DFT results

Q: What does vdW-DF-C09 give for the (100) surface of TiCoNiZn (I-4m2) (3.8 Å film)?
A: The density of states within about 0.2 eV of the Fermi level is 0.941 states/eV per atom.

Q: What does LDA give for a (001)-oriented surface of CaPb$_{4}$S$_{5}$ (Immm) (slab thickness = 10.4 Å) (remark: doubtful: it includes the strain energy of another functional's geometry)?
A: The surface energy is 0.72 J/m2.

Q: What does r²SCAN-L give for a neutral Y-on-La antisite (next to 8 La and 4 Y) in MgLa2Y (P4mm) (32-atom cell)?
A: The density of states within about 0.4 eV of the Fermi level is 1.354 states/eV per atom.

Q: What does LAK give for BaCa$_{3}$Zr$_{2}$Ti$_{2}$O$_{12}$ (R3m)?
A: The electron effective mass is 1.20 m_e.